First-principles data

* S6SeSn7 (R-3, #148), +2.25% biaxial strain parallel to (11-20), zero out-of-plane strain: HSE03 calculated band-gap energy 0.0 eV